Within MACE-MPA-0 (machine-learned potential), CaMgB8 in Pmn2_1 is found to have a formation energy from the elements of -0.1 eV per atom.